Computed values

TiMoS₂Se₂ (space group No. 156), [112̄0] axis strained uniaxially by +3% | r²SCAN+rVV10 | density of states within about 0.2 eV of the Fermi level: 0.248 states/eV per atom